DFT results

According to r²SCAN+U, Cr2MoO6 (P42/mnm) has a shear modulus of 109 GPa and a Young's modulus E of 282 GPa.
According to r²SCAN with the coupling to phonons, Y6N5 (C2/m) has a r2SCAN electronic specific heat coefficient γ, including any spin-orbit correction of 5.90 mJ/(mol K²).
According to r²SCAN, a (1 1 2) slab of Ba4LaO4 (I4/m) has a specific surface energy of 0.27 J m⁻².
According to r²SCAN+U, at 300 K with vibrations, CaMn3O4 (Pm-3m) has a r2SCAN+U volume at 300 K including vibrational effects of 11.84 Å³ per atom.
According to r²SCAN, SrLaAlSiO6 (F-43m) has a density of 6.04 g/cm^3, an energy above the convex hull of competing phases of 105 meV/atom and a cohesive energy of 6.46 eV/atom.
According to Boltzmann equation in PET-MAD, on a structure that the potential relaxed and DFT didn't, ZnAlAsSe (Pmm2) (temperature: 300, grain: 20) has an average lattice thermal conductivity at 300 K for a grain size of 20 nm (BTE, machine-learning potential) of 3.72 W m⁻¹ K⁻¹.
At the DD-r²SCANH with spin-orbit coupling level, Zn2Ga2O5 (Cm) shows a calculated band gap of 4.84 eV.
At the r²SCAN level, TlSrMg3V3O12 (C2/c) shows a magnetization M of 0.00 μB/atom.